Computed values

Task: estimate the ωB97X-D3(BJ) result for gaseous P(SH)2⁺ (singlet, cation of: bis(sulfanyl)phosphorus).
Answer: Hirshfeld partial charge on phosphorus 0.38 e and stockholder (Hirshfeld) charge on each SH fragment 0.31 e

Task: estimate the ωB97X-D3(BJ) result for gaseous PH2Me⁺ (doublet, cation of: methylphosphine).
Answer: Hirshfeld partial charge on phosphorus 0.55 e, Hirshfeld charge on each terminal H atom bonded to the central P 0.10 e, Hirshfeld partial charge on the methyl (Me) ligand 0.25 e, Hirshfeld Nα − Nβ for the P atom 0.81, integrated spin density per monoatomic H ligand of the central P (Hirshfeld partitioning) 0.04 and CH3 spin population (Hirshfeld) 0.11

Task: estimate the ωB97X-D3(BJ) result for gaseous POI (name: iodooxophosphorus).
Answer: Hirshfeld partial charge on phosphorus 0.37 e, Hirshfeld partial charge on oxygen -0.30 e and Hirshfeld partial charge on iodine -0.07 e

Task: estimate the ωB97X-D3(BJ) result for gaseous PH2(SMe) (name: (methanethiolato)phosphine).
Answer: Hirshfeld partial charge on phosphorus 0.05 e, Hirshfeld charge on each terminal H atom bonded to the central P -0.01 e and Hirshfeld charge on the methanethiolato ligand -0.04 e

Q: What does ωB97X-D3(BJ) give for gaseous PCl2Br (name: bromodichlorophosphine)?
A: The Hirshfeld partial charge on phosphorus is 0.21 e, the Hirshfeld (stockholder) charge of each Cl atom is -0.07 e and the Hirshfeld partial charge on bromine is -0.07 e.

Q: What does ωB97X-D3(BJ) give for gaseous PS⁻ (triplet, anion of: phosphorus monosulfide)?
A: The Hirshfeld partial charge on phosphorus is -0.47 e, the Hirshfeld partial charge on sulfur is -0.53 e, the Hirshfeld Nα − Nβ for the P atom is 1.42 and the Hirshfeld Nα − Nβ for the S atom is 0.58.

Q: What does ωB97X-D3(BJ) give for gaseous P(NH2)⁺ (doublet, cation of: amidophosphorus)?
A: The Hirshfeld partial charge on phosphorus is 0.67 e, the Hirshfeld charge on the NH2 ligand is 0.34 e, the Hirshfeld Nα − Nβ for the P atom is 0.92 and the Hirshfeld spin population ρs(amido) is 0.08.

Task: estimate the ωB97X-D3(BJ) result for gaseous PCl2(OtBu) (name: (tert-butoxy)dichlorophosphine).
Answer: Hirshfeld partial charge on phosphorus 0.27 e, Hirshfeld (stockholder) charge of each Cl atom -0.12 e and Hirshfeld charge of the tert-butoxy group -0.03 e

Task: estimate the ωB97X-D3(BJ) result for gaseous PCl5⁺ (doublet, in loosely held pieces, cation of: phosphorus pentachloride).
Answer: Hirshfeld partial charge on phosphorus 0.40 e, Hirshfeld q_min(Cl) 0.03 e, maximum Hirshfeld partial charge among the Cl atoms 0.14 e, Hirshfeld Nα − Nβ for the P atom 0.00, minimum Cl atomic spin population (Hirshfeld) 0.00 and maximum Hirshfeld Nα − Nβ on one Cl atom 1

Task: estimate the ωB97X-D3(BJ) result for gaseous PH2(tBu) (name: (tert-butyl)phosphine).
Answer: Hirshfeld partial charge on phosphorus 0.04 e, Hirshfeld charge on each terminal H atom bonded to the central P -0.01 e and Hirshfeld charge of the tBu ligand -0.01 e

Q: What does ωB97X-D3(BJ) give for gaseous PS (name: phosphorus monosulfide)?
A: The Hirshfeld partial charge on phosphorus is 0.10 e, the Hirshfeld partial charge on sulfur is -0.10 e, the Hirshfeld Nα − Nβ for the P atom is 0.69 and the Hirshfeld Nα − Nβ for the S atom is 0.31.

Task: estimate the ωB97X-D3(BJ) result for gaseous P(NMe2)2 (name: bis(dimethylamido)phosphorus).
Answer: Hirshfeld partial charge on phosphorus 0.07 e, Hirshfeld partial charge on each N(CH3)2 ligand -0.04 e, Hirshfeld Nα − Nβ for the P atom 0.68 and spin population per NMe2 group (Hirshfeld) 0.16

Q: What does ωB97X-D3(BJ) give for gaseous PH2(OMe)⁺ (doublet, cation of: methoxyphosphine)?
A: The Hirshfeld partial charge on phosphorus is 0.59 e, the Hirshfeld charge on each terminal H atom bonded to the central P is 0.10 e, the Hirshfeld charge on the methoxy ligand is 0.21 e, the Hirshfeld Nα − Nβ for the P atom is 0.66, the integrated spin density per monoatomic H ligand of the central P (Hirshfeld partitioning) is 0.05 and the integrated spin density on the MeO moiety (Hirshfeld partitioning) is 0.23.

Q: What does ωB97X-D3(BJ) give for gaseous PBr2⁻ (singlet, anion of: phosphorus dibromide)?
A: The Hirshfeld partial charge on phosphorus is -0.37 e and the Hirshfeld (stockholder) charge of each Br atom is -0.32 e.

Task: estimate the ωB97X-D3(BJ) result for gaseous P(SiH3)3 (name: tris(silyl)phosphine).
Answer: Hirshfeld partial charge on phosphorus -0.15 e and Hirshfeld charge on each silyl ligand 0.05 e

Q: What does ωB97X-D3(BJ) give for gaseous PMe2(SMe)⁺ (doublet, cation of: (methanethiolato)dimethylphosphine)?
A: The Hirshfeld partial charge on phosphorus is 0.36 e, the Hirshfeld charge per methyl ligand is 0.16 e, the Hirshfeld charge on the methanethiolato ligand is 0.31 e, the Hirshfeld Nα − Nβ for the P atom is 0.55, the Hirshfeld spin population of each methyl group bound to the central atom is 0.09 and the Hirshfeld spin population on the methanethiolato ligand is 0.29.

Task: estimate the ωB97X-D3(BJ) result for gaseous PH3⁺ (doublet, cation of: phosphine).
Answer: Hirshfeld partial charge on phosphorus 0.63 e, Hirshfeld (stockholder) charge of each H atom 0.12 e, Hirshfeld Nα − Nβ for the P atom 0.89 and Hirshfeld spin population per H atom 0.04

Task: estimate the ωB97X-D3(BJ) result for gaseous PO⁺ (singlet, cation of: phosphorus monoxide).
Answer: Hirshfeld partial charge on phosphorus 1.06 e and Hirshfeld partial charge on oxygen -0.06 e

Q: What does ωB97X-D3(BJ) give for gaseous PH2Cl (name: chlorophosphine)?
A: The Hirshfeld partial charge on phosphorus is 0.12 e, the Hirshfeld (stockholder) charge of each H atom is 0.00 e and the Hirshfeld partial charge on chlorine is -0.12 e.

Task: estimate the ωB97X-D3(BJ) result for gaseous POBr3⁻ (doublet, anion of: tribromooxophosphorus).
Answer: Hirshfeld partial charge on phosphorus 0.26 e, Hirshfeld partial charge on oxygen -0.40 e, Hirshfeld q_min(Br) -0.31 e, maximum Hirshfeld partial charge among the Br atoms -0.25 e, Hirshfeld Nα − Nβ for the P atom 0.25 and Hirshfeld Nα − Nβ for the O atom 0.00

Task: estimate the ωB97X-D3(BJ) result for gaseous P(OEt)2⁻ (singlet, anion of: diethoxophosphorus).
Answer: Hirshfeld partial charge on phosphorus -0.31 e, least positive Hirshfeld charge on one ethoxo ligand -0.36 e and most positive Hirshfeld charge on one ethoxo ligand -0.33 e

Q: What does ωB97X-D3(BJ) give for gaseous PI3⁻ (doublet, anion of: phosphorus triiodide)?
A: The Hirshfeld partial charge on phosphorus is -0.04 e, the Hirshfeld q_min(I) is -0.39 e, the maximum Hirshfeld partial charge among the I atoms is -0.17 e, the Hirshfeld Nα − Nβ for the P atom is 0.59, the minimum I atomic spin population (Hirshfeld) is 0.07 and the maximum Hirshfeld Nα − Nβ on one I atom is 0.17.

Q: What does ωB97X-D3(BJ) give for gaseous P(OEt)⁺ (doublet, cation of: ethoxophosphorus)?
A: The Hirshfeld partial charge on phosphorus is 0.69 e, the Hirshfeld charge of the OEt ligand is 0.31 e, the Hirshfeld Nα − Nβ for the P atom is 0.84 and the Hirshfeld spin population on the ethoxy ligand is 0.16.

Task: estimate the ωB97X-D3(BJ) result for gaseous PH2(NEtMe)⁺ (doublet, cation of: (ethylmethylamino)phosphine).
Answer: Hirshfeld partial charge on phosphorus 0.38 e, Hirshfeld charge on each terminal H atom bonded to the central P 0.06 e, stockholder (Hirshfeld) charge on the ethyl(methyl)amido ligand 0.49 e, Hirshfeld Nα − Nβ for the P atom 0.35, integrated spin density per monoatomic H ligand of the central P (Hirshfeld partitioning) 0.04 and Hirshfeld spin on the ethylmethylamide ligand 0.56

Q: What does ωB97X-D3(BJ) give for gaseous P(NMe2)2⁺ (singlet, cation of: bis(dimethylamido)phosphorus)?
A: The Hirshfeld partial charge on phosphorus is 0.42 e and the Hirshfeld partial charge on each N(CH3)2 ligand is 0.29 e.

Q: What does ωB97X-D3(BJ) give for gaseous PCl2(NEtMe)⁺ (doublet, cation of: dichloro(ethylmethylamino)phosphine) (remark: the ion is at best metastable)?
A: The Hirshfeld partial charge on phosphorus is 0.40 e, the Hirshfeld (stockholder) charge of each Cl atom is 0.10 e, the stockholder (Hirshfeld) charge on the ethyl(methyl)amido ligand is 0.40 e, the Hirshfeld Nα − Nβ for the P atom is 0.38, the Hirshfeld spin population per Cl atom is 0.10 and the Hirshfeld spin on the ethylmethylamide ligand is 0.40.

Task: estimate the ωB97X-D3(BJ) result for gaseous PFBr⁻ (singlet, anion of: bromofluorophosphorus).
Answer: Hirshfeld partial charge on phosphorus -0.39 e, Hirshfeld partial charge on fluorine -0.26 e and Hirshfeld partial charge on bromine -0.36 e

Task: estimate the ωB97X-D3(BJ) result for gaseous PF3⁺ (doublet, cation of: phosphorus trifluoride).
Answer: Hirshfeld partial charge on phosphorus 0.89 e, Hirshfeld (stockholder) charge of each F atom 0.04 e, Hirshfeld Nα − Nβ for the P atom 0.69 and Hirshfeld spin population per F atom 0.10

Q: What does ωB97X-D3(BJ) give for gaseous PBr3 (name: phosphorus tribromide)?
A: The Hirshfeld partial charge on phosphorus is 0.18 e and the Hirshfeld (stockholder) charge of each Br atom is -0.06 e.

Task: estimate the ωB97X-D3(BJ) result for gaseous PH2F⁺ (doublet, cation of: fluorophosphine).
Answer: Hirshfeld partial charge on phosphorus 0.74 e, Hirshfeld (stockholder) charge of each H atom 0.12 e, Hirshfeld partial charge on fluorine 0.01 e, Hirshfeld Nα − Nβ for the P atom 0.78, Hirshfeld spin population per H atom 0.06 and Hirshfeld Nα − Nβ for the F atom 0.11

Task: estimate the ωB97X-D3(BJ) result for gaseous P(SiH3) (name: (silyl)phosphorus).
Answer: Hirshfeld partial charge on phosphorus -0.02 e, silyl group charge (Hirshfeld) 0.02 e, Hirshfeld Nα − Nβ for the P atom 1.77 and Hirshfeld spin population of the silyl group 0.23

Task: estimate the ωB97X-D3(BJ) result for gaseous P(OH)2 (name: dihydroxophosphorus).
Answer: Hirshfeld partial charge on phosphorus 0.17 e, algebraically smallest sum of Hirshfeld atomic charges over one hydroxo ligand -0.09 e, highest sum of O and H Hirshfeld charges within one hydroxo ligand -0.08 e, Hirshfeld Nα − Nβ for the P atom 0.78 and Hirshfeld spin population on each OH ligand 0.11